tetragonal Ba$_{2}$LuO$_{3}$Br (P4/nmm) | PBEsol | Debye temperature (elastic): 276.8 K
trigonal BaSi2 (P-3m1), at 1 GPa | r²SCAN | Debye temperature (elastic): 356.5 K; vs experiment: BaSi2 (Pnma) at ambient pressure: Debye temperature 260 K
orthorhombic Sc$_{2}$ZrS$_{4}$ (Cmmm) | HSE06 | Debye temperature (elastic): 467.8 K
NaNbS3 (R-3) | SOGGA11 | Debye temperature (elastic): 269.5 K
tetragonal ordered Al$_{2}$Sn$_{0.5}$Si$_{0.5}$Te (I$\bar{4}$) | LDA | Debye temperature (elastic): 301.6 K
rhombohedral MgGa$_{2}$SnO$_{6}$ (R3) | PBEsol | Debye temperature (elastic): 567.2 K
WIn2SbO8 (Cmmm) | PBEsol | Debye temperature (elastic): 460.4 K
orthorhombic Sc$_{3}$SiTe$_{2}$ (Immm) | HSE06 | Debye temperature (elastic): 348.9 K
trigonal MgCdHgS$_{3}$ (P3m1) | PBEsol | Debye temperature (elastic): 214.4 K
orthorhombic ScIn$_{2}$S$_{4}$ (Imma) | PBEsol | Debye temperature (elastic): 232.8 K
B4PAsSb2 (Pmm2) | PBEsol | Debye temperature (elastic): 586.4 K
NbTaW2Si2 (Fmm2) | PBEsol | Debye temperature (elastic): 411.9 K
YNbO4 (I41/amd) | MACE-MPA-0 (machine-learned potential) | Debye temperature (elastic): 337.4 K
orthorhombic Ga$_{2}$InAsSb$_{2}$ (Imm2) | PET-MAD-S 1.6 (machine-learned potential) | Debye temperature (elastic): 245.3 K
LaCrO4 (I41/a) | MACE-MPA-0 (machine-learned potential) | Debye temperature (elastic): 387.2 K
Rb2InBiI6 (R3) | PBEsol | Debye temperature (elastic): 91.41 K
rhombohedral ZrPtSi$_{2}$ (R$\bar{3}$m) | PBEsol | Debye temperature (elastic): 344.9 K
tetragonal ordered RuGa$_{0.5}$Al$_{0.5}$ (P4/mmm) | PBEsol | Debye temperature (elastic): 484.4 K
LuTaSe4 (C2/c) | PET-OMat-S (machine-learned potential) | Debye temperature (elastic): 210.8 K
Li6AsP (P-3m1), 2 + 2 superlattice | PBEsol | Debye temperature (elastic): 537.4 K
Zr3TiSe8 (Cm) | PBEsol | Debye temperature (elastic): 269.4 K
tetragonal MgK$_{2}$ZnH$_{5}$F (I4mm) | PET-MAD-S 1.6 (machine-learned potential) | Debye temperature (elastic): 471.5 K
tetragonal Ta$_{2}$CrMn (P4/mmm) | PBEsol | Debye temperature (elastic): 363.7 K
tetragonal TaAu$_{2}$Cu (P4/mmm) | PBEsol | Debye temperature (elastic): 242.4 K